DFT results

| crystal | space group | method | direction-averaged ρλ [10⁻¹⁶ Ω m²] | bulk resistivity × MFP, basal plane [10⁻¹⁶ Ω m²] | c-axis resistivity scaling figure of merit (ρ_0λ) [10⁻¹⁶ Ω m²] | Poisson's ratio (Hill) | polycrystalline longitudinal sound velocity [km/s] | aggregate shear-wave velocity V_S [km/s] |
|---|---|---|---|---|---|---|---|---|
| AlB2-type ScZn₂ | - | GGA-PBEsol | 8.977 | 11.45 | 6.268 | 0.230 | 5.303 | 3.141 |
| Nb₂VRh | #123 | GGA-PBEsol | 10.89 | 9.461 | 15.61 | 0.393 | 5.567 | 2.336 |
| Ti2ZnN | R-3m | GGA-PBEsol | 10.89 | 10.30 | 12.31 | 0.281 | 6.646 | 3.669 |
| HfScCu | I4mm | GGA-PBEsol | 10.29 | 8.091 | 22.49 | 0.308 | 4.204 | 2.216 |